When the band of the Si-O stretch of OH bonded to Si (mixed with the motion of the slab's own bonds; 3 modes per cell) at the reacting site before the step Hf-O-H* + ZnEt2 → Hf-O-ZnEt* + C2H6 (earlier: HfCl4 binds at O-H and loses Cl as HCl, then H2O replaces the grafted group's Cl with OH, releasing HCl (three times)) on α-cristobalite SiO2(101) surface with 4.9 single silanol groups per nm² (1.6 nm² cell) is calculated with rev-vdW-DF2 (remark: not checked against measurements), the infrared intensity (per cell, field normal to the surface) is 130 km/mol.
When the reaction O-Zr(NEtMe)3* + H2O → O-Zr(NEtMe)2(OH)* + HNEtMe (co-reactant's ligand exchange; following O-H* + Zr(NEtMe)4 → O-Zr(NEtMe)3* + HNEtMe; the grafted Zr is bonded to one O and one OH of the surface) on hydroxylated hexagonal La2O3(0001) surface with 10.0 OH/nm² (1.20 nm² cell) is calculated with ωB97M-V//r2SCAN+rVV10 (remark: not checked against measurements), the adsorption energy before reaction (negative if bound) is -0.75 eV, the reaction energy (from the separated reactants to the separated products) is -0.21 eV, the reaction energy (from the separated reactants to the adsorbed products, before desorption) is -1.47 eV and the desorption energy of the gaseous product is 1.26 eV.
We ran r2SCAN-D4/SMD//B3LYP-D4 on the aqueous oxidation of the Si-Si bond of Si(NH2)3-SiH3 (a cluster model of silicon-rich nitride) by peracetic acid (3 further explicit waters, etchant at 1 mol/L, multistep oxidation) (remark: this method missed its lab check; the change with temperature is unreliable) and found that its log10 of the Eyring rate per bond in s⁻¹ (80 °C, 1 mol/L of etchant) is 6.6.
When the reaction Si-O + H2O → Si-OH + H-O of one molecule with one Si-O bond in amorphous-phase TiSi2O6 (at one 1.64 Å bond picked for a low product, with the attacked Si bonded to 4 O, and the leaving O to 1 Si and 1 Ti at an angle of 140° to the bond, before the molecule comes) is calculated with r2SCAN+rVV10 (remark: a learned potential made the glass), the Bader charge of the attacked Si is 3.25 e and the Bader charge of the leaving O is -1.39 e.
We ran HSE06 ΔSCF on r2SCAN geometries on an In atom (with a share of the trapped electrons; neighbours O at 2.22, 2.24, 2.25 and 2.31 Å; nearest metal Ga at 2.75 Å; 1.69 Å from the defect) at an O vacancy holding one H (charge -1; as H on metal; the missing O was bonded to 1 In and 2 Ga; nearest metals Ga at 1.6 Å, In at 1.7 Å, Ga at 2.1 Å, Ga at 3.2 Å and Ga at 3.8 Å) in a-In-Ga-O (cation ratio In:Ga = 1:2) (remark: not checked against measurements; a learned potential made the glass; metals trap two of the electrons, and in HSE06 such forms are almost never as stable as charge +1; without the cell's charged background, about 0.2 eV higher per unit of positive charge) and found that its core-level In 3d binding-energy shift (relative to its element's mean in the defect-free film) is -0.39 eV.
We ran DFT (r2SCAN) on Sb_{Zr} in monoclinic zirconium oxide [P21/c] (net spin 0 μB at charge +1 and 1 μB at charge 0) (remark: one charge is never the lowest (negative U); such energies were too low in their lab check) and found that its vertical emission energy if radiative (electron capture at charge +1) is 0.19 eV and its vertical photoionization energy (electron release from charge 0) is 2.66 eV.
When Ir_{Cd} in zincblende cadmium(II) sulfide is calculated with r2SCAN with HSE06 band edges, the lowest stable charge is 0.00 e.
We ran rev-vdW-DF2//r2SCAN+rVV10 on HfN (100) surface, no adsorbates (0.81 nm² cell) and found that its work function is 2.84 eV.
When a missing O atom near the interface of noncrystalline SiO2 with the β-Ga2O3(010) surface (4.3 Å into the amorphous SiO2 from interface 1, at a site bonded to 2 Si) is calculated with hybrid DFT (HSE06) (remark: one site in one model; a metastable level; a nearby site is lower; a lower state of another sort isn't counted; not converged with the cell's size; this method missed its lab check), the transition level above valence band of β-Ga2O3 (+2/+1) is 3.29 eV, the transition level below conduction band of β-Ga2O3 (+2/+1) is 0.91 eV, the transition level above valence band of amorphous SiO2 (+2/+1) is 3.64 eV and the transition level below conduction band of amorphous SiO2 (+2/+1) is 3.83 eV.
When gaseous triplet CuH(SiHCl2)Cp is calculated with ωB97X-D3(BJ) (remark: a species has a lower, rearranged form; a species is a high-lying triplet, not what would really form), the dipole moment is 5.56 D.
We ran HSE06 on r2SCAN geometries on an O atom (bonded to 2 In and 2 Zn; 4.00 Å from the defect) at interstitial H (charge -1; as H on metal; nearest metals In at 1.8 Å, In at 2.0 Å, Zn at 2.5 Å, Zn at 2.7 Å and In at 2.9 Å) in amorphous In-Ga-Zn oxide (In:Ga:Zn = 5:1:3) (remark: such values missed their lab check; a learned potential made the glass; usually not the lowest form at this charge) and found that its quadrupole coupling C_Q of ¹⁷O is 3.70 MHz.
We ran hybrid DFT (HSE06) on C_O-H complex near the a-Al2O3/a-InGaZn4O7 interface (6.6 Å into the amorphous InGaZn4O7 from interface 1) (remark: one site in one model; a nearby site is lower; a lower state of another sort isn't counted; includes a wider rearrangement of the stack; an unsure charge correction; the passivant doesn't stay bonded at the defect; its depth differs with its charge; not checked against measurements) and found that its binding energy (positive if bound) relative to a free H atom (Fermi level at the VBM of amorphous InGaZn4O7) is 4.96 eV and its binding energy (positive if bound) relative to a free H atom (Fermi level at mid-gap of amorphous InGaZn4O7) is 3.72 eV.
When the aqueous cleavage of the Si-O bond of Si(OH)3-OTi(OH)3 (a cluster model of a silicate of Ti) by HF (3 further explicit waters, etchant at 1 mol/L, associative path) is calculated with PBE0-D3(BJ)/SMD//B3LYP-D4 (remark: this method missed its lab check; the change with temperature is unreliable; the metal has fewer neighbors than in many solids, so may react far more easily than its film; the metal may hold too few waters; forms with a further bridge, which can be much lower, were left out), the log10 of the Eyring rate per bond in s⁻¹ (80 °C, 1 mol/L of etchant) is 4.7.
When Ir(CH2CHCH2)(CO)3* → Ir(CH2CHCH)(CO)3* + H* on Ir(100) is calculated with harmonic transition-state theory on RPBE//rev-vdW-DF2 (remark: it probably has a faster way to split), the log10 of the forward rate constant in s⁻¹ (200 °C) is 8.1, the log10 of the forward rate constant in s⁻¹ (300 °C) is 9.0, the log10 of the forward rate constant in s⁻¹ (400 °C) is 9.6, the log10 of the backward rate constant in s⁻¹ (300 °C, per site at unit coverages) is 4.0 and the log10 of the reaction probability per collision from the gas (300 °C) is 0.0.
When fluorinated anatase TiO2(101), with 5.2 terminal F and 5.2 bridging F per nm², after adsorbing 5.2 HF per nm² (1.16 nm² cell) is calculated with r2SCAN+rVV10 (remark: a rebuilt layer, which a real surface needn't reach), the mean Bader charge (added F bonded to 1 Ti) is -0.56 e and the mean F-Ti bond length (added F bonded to 1 Ti) is 1.736 Å.
When an unsupported 1.18-nm-thick nanosheet with (111) faces, made of cubic Mo (molybdenum) [Im-3m] (13 atomic layers, with 5.8 Cl atoms/nm² adsorbed in an ordered layer on the top face, 300 K, current along [1-21]) is calculated with DFT (r2SCAN) (remark: not checked against measurements), the ballistic conductance per width is 6.40 G₀/nm, the ballistic conductance per cross-sectional area is 0.419 ×10¹⁵ S/m², the ratio to the bulk's ballistic conductance per area is 0.351, the ratio to the bulk's conductivity (at the same constant relaxation time) is 0.117 and the ratio to the clean film's ballistic conductance (along the same crystal direction) is 0.886.
We ran DFT (r2SCAN) on a Zn atom (bonded to 4 O; 3.90 Å from the defect) at interstitial H (charge +1; as a hydroxyl; nearest metals Ga at 2.3 Å, Ga at 2.4 Å, Zn at 2.5 Å, Zn at 2.9 Å and Ga at 3.1 Å) in a-InGaZnO (In:Ga:Zn = 1:3:2) (remark: such values missed their lab check; a learned potential made the glass; includes a lasting rearrangement of the glass) and found that its quadrupole coupling C_Q of ⁶⁷Zn is -6.3 MHz and its field-gradient asymmetry η is 0.89.
We ran DFT (r2SCAN) on phosphorus segregated at the Cu(111)∥N-terminated wz-AlN(000-1) coincidence interface (substituting for Cu 0.9 Å from the interface plane, one solute atom per 0.72 nm², matched at 13:9 surface cells, rotated by 13.9°, AlN strained by -2.2% and -2.2%) (remark: not checked against measurements; an idealized interface, with no sites tried inside the AlN; the cell's two interfaces act on each other across the thin layer) and found that its segregation energy from a substitutional site in bulk Cu (negative if bound) is -0.44 eV.
We ran DD-r2SCAN on P_{O} in ZnO (zinc(II) oxide) (net spin 0 μB at charge +1 and 1 μB at charge 0) (remark: one charge is never the lowest (negative U)) and found that its transition level above valence band (+1/0) is 1.53 eV and its transition level below conduction band (+1/0) is 1.82 eV.
We ran DFT-PBEsol on MgO:Be (rock salt, 6 Be_Mg in 16 f.u.) (lowest arrangement found, stress-free, space group P1, pseudocubic axes a ≤ b ≤ c, single domain at 0 K and fixed strain) (remark: not checked against measurements; the rock-salt cell is probably only metastable; the rock-salt cell is far from its ideal form; r2SCAN+rVV10 misses the rise in permittivity seen in real (Be,Mg)O films) and found that its permittivity between fields of ±1 MV/cm (along c) is 24.5, its polarization induced by 1 MV/cm (along c, in the stiffer sense) is 1.90 μC/cm², its energy density stored at 1 MV/cm (along c, in the stiffer sense) is 0.92 J/cm³, its polarization induced by 1 MV/cm (along c, in the softer sense) is 2.26 μC/cm² and its energy density stored at 1 MV/cm (along c, in the softer sense) is 1.16 J/cm³.
We ran DFT (r2SCAN) on Si at the coincidence interface of Ir(111) with β-Si3N4(0001) (most stable site, one solute atom per 1.60 nm², matched at 25:3 surface cells, rotated by 30°, Si3N4 strained by 3.2% and 3.2%) (remark: an idealized interface, with no sites tried inside the Si3N4) and found that its shortest Si-Ir distance from the solute is 2.50 Å and its Voronoi volume of the Si solute is 12.2 Å³.
We ran r2SCAN+rVV10 on the reaction Si-O + H2 → Si-H + H-O of one molecule with one Si-O bond in amorphous-phase Al2SiO5 (at one 1.61 Å bond picked as typical, with the attacked Si bonded to 4 O, and the leaving O to 2 Si at an angle of 144° to the bond) (remark: this method missed its lab check on reaction energies; a learned potential made the glass; the search is unsure in glasses with a metal) and found that its reaction energy (from the free gas and the empty glass, negative if favourable) is 1.52 eV.
We ran r2SCAN+rVV10 on the band of the bend of GeH bonded to three Ge (10 modes per cell) at the reacting site before the step Ge-H* + SiMe3(NMe2) → Ge-SiMe3* + HNMe2 on (111) face of germanium with one hydrogen atom chemisorbed on each outermost atom (1.2 nm² cell) and found that its harmonic wavenumber (intensity-weighted mean) is 566 cm-1 and its harmonic wavenumber with D in place of H is 404 cm-1.
We ran r2SCAN with a full core hole on an O atom (neighbours Zn at 2.03 Å (which has 4 O), In at 2.12 Å (6 O), In at 2.12 Å (5 O), In at 2.54 Å (5 O)) in a-In-Zn-O (cation ratio In:Zn = 1:1) (defect-free, quenched sample 5, 1 eV broadening, energy scale calibrated to ZnO's measured peak) (remark: such values missed their lab check; a learned potential made the glass) and found that its onset of the O K-edge absorption (where the cross-section reaches 0.25 Mb) is 531.37 eV, its centroid of the O K-edge absorption (over 528 to 548 eV) is 538.46 eV, its peak energy of the O K-edge absorption (1st of 3 peaks) is 533.5 eV, its peak energy of the O K-edge absorption (2nd of 3 peaks) is 537.8 eV and its peak energy of the O K-edge absorption (3rd of 3 peaks) is 542.3 eV.